With PET-OMat-S (machine-learned potential), we obtain for Os$_5$Ir (Amm2) a shear modulus (Hill average) of 226.2 GPa, a Young's modulus (Hill average) of 564.5 GPa, a Poisson's ratio (Hill average) of 0.248, a longitudinal speed of sound in a polycrystal of 5.536 km/s, a transverse speed of sound in a polycrystal of 3.205 km/s and an elastic Debye temperature of 435.6 K.

With PET-OMat-S (machine-learned potential), we obtain for SrRuCuZn (R3m) a shear modulus (Hill average) of 24.28 GPa, a Young's modulus (Hill average) of 63.65 GPa, an elastic constant C11 of 129.2 GPa, an elastic constant C12 of 59.50 GPa, an elastic constant C13 of 17.31 GPa and an elastic constant C33 of 84.62 GPa.

Calculations on WRu$_2$Zn (Fm$\bar{3}$m) with MACE-MPA-0 (machine-learned potential) yield a shear modulus (Hill average) of 106.5 GPa, a Young's modulus (Hill average) of 286.1 GPa, an elastic constant C11 of 396.4 GPa, an elastic constant C12 of 258.0 GPa, an elastic constant C44 of 142.2 GPa and a Poisson's ratio (Hill average) of 0.343.

With MACE-MPA-0 (machine-learned potential), we obtain for Re$_3$Si (Fm$\bar{3}$m) (cell parameters taken from Ti$_3$Si) a shear modulus (Hill average) of 45.64 GPa, a Young's modulus (Hill average) of 128.9 GPa, an elastic constant C11 of 271.6 GPa, an elastic constant C12 of 230.6 GPa, an elastic constant C44 of 77.39 GPa and a Poisson's ratio (Hill average) of 0.412.

With EAM (force field), we obtain for TaAu$_3$ (P$\bar{6}$m2) a shear modulus (Hill average) of 14.01 GPa, a Young's modulus (Hill average) of 40.75 GPa, an elastic constant C11 of 170.4 GPa, an elastic constant C12 of 159.7 GPa, an elastic constant C13 of 110.6 GPa and an elastic constant C33 of 218.7 GPa.

Calculations on ZrVCu2Si4 (P4mm) with PET-OMat-S (machine-learned potential) yield a shear modulus (Hill average) of 80.46 GPa, a Young's modulus (Hill average) of 201.8 GPa, an elastic constant C11 of 223.8 GPa, an elastic constant C12 of 115.8 GPa, an elastic constant C13 of 91.12 GPa and an elastic constant C33 of 196.1 GPa.

With PET-OMAD-S (machine-learned potential), we obtain for BaZnIn (P63/mmc) a shear modulus (Hill average) of 17.18 GPa, a Young's modulus (Hill average) of 43.63 GPa, an energy relative to the C2/m structure of 36.84 meV/atom, a Poisson's ratio (Hill average) of 0.270, a longitudinal speed of sound in a polycrystal of 3.019 km/s and a transverse speed of sound in a polycrystal of 1.695 km/s.

With EAM (force field), we obtain for CoAgAu$_5$ (R3m) a shear modulus (Hill average) of 34.03 GPa, a Young's modulus (Hill average) of 95.27 GPa, an elastic constant C11 of 222.4 GPa, an elastic constant C12 of 139.6 GPa, an elastic constant C13 of 122.6 GPa and an elastic constant C33 of 216.3 GPa.

With rigid-ion Morse (force field), we obtain for Mg$_2$SiGeO$_6$ (C2/m) a shear modulus (Hill average) of 71.98 GPa, a Young's modulus (Hill average) of 193.1 GPa, a Poisson's ratio (Hill average) of 0.342, a longitudinal speed of sound in a polycrystal of 8.154 km/s, a transverse speed of sound in a polycrystal of 3.999 km/s and an elastic Debye temperature of 641.6 K.

Calculations on MnCo (Cmmm) with MEAM (force field) (remark: not the ground state) yield a shear modulus (Hill average) of 57.35 GPa, a Young's modulus (Hill average) of 155.1 GPa, a Poisson's ratio (Hill average) of 0.352, a longitudinal speed of sound in a polycrystal of 5.509 km/s, a transverse speed of sound in a polycrystal of 2.634 km/s and an elastic Debye temperature of 391.4 K.

With GGA-PBEsol, we obtain for CaOF (C2/m) a shear modulus (Hill average) of 43.38 GPa, a Young's modulus (Hill average) of 112.4 GPa, a Poisson's ratio (Hill average) of 0.295, a longitudinal speed of sound in a polycrystal of 6.806 km/s and a transverse speed of sound in a polycrystal of 3.667 km/s.

Calculations on Cs3Au2I (P4/mmm) with MACE-MPA-0+D3(BJ) (machine-learned potential) yield a shear modulus (Hill average) of 7.90 GPa, a Young's modulus (Hill average) of 20.03 GPa, an elastic constant C11 of 25.74 GPa, an elastic constant C12 of 8.90 GPa, an elastic constant C13 of 9.54 GPa and an elastic constant C33 of 22.50 GPa.

With PET-MAD-S 1.6 (machine-learned potential), we obtain for V2Ta2Mo3 (C2/m) a shear modulus (Hill average) of 75.56 GPa, a Young's modulus (Hill average) of 199.0 GPa, a Poisson's ratio (Hill average) of 0.317, a longitudinal speed of sound in a polycrystal of 4.989 km/s, a transverse speed of sound in a polycrystal of 2.585 km/s and an elastic Debye temperature of 343.5 K.

Calculations on Ag$_4$NpO$_5$ (I4/m) with SevenNet-0 (machine-learned potential) yield a shear modulus (Hill average) of 13.88 GPa, a Young's modulus (Hill average) of 38.61 GPa, an elastic constant C11 of 54.76 GPa, an elastic constant C12 of 43.93 GPa, an elastic constant C13 of 65.30 GPa and an elastic constant C33 of 178.6 GPa.

Calculations on Co$_2$Pd$_4$Ni$_3$ (C2/m) with PET-OMat-S (machine-learned potential) yield a shear modulus (Hill average) of 56.34 GPa, a Young's modulus (Hill average) of 152.6 GPa, a Poisson's ratio (Hill average) of 0.354, a longitudinal speed of sound in a polycrystal of 4.940 km/s, a transverse speed of sound in a polycrystal of 2.349 km/s and an elastic Debye temperature of 334.6 K.

With PET-OMat-S (machine-learned potential), we obtain for Sc$_3$Pd$_2$Hg (P4/mmm) a shear modulus (Hill average) of 28.16 GPa, a Young's modulus (Hill average) of 76.89 GPa, an elastic constant C11 of 125.9 GPa, an elastic constant C12 of 79.95 GPa, an elastic constant C13 of 86.27 GPa and an elastic constant C33 of 103.9 GPa.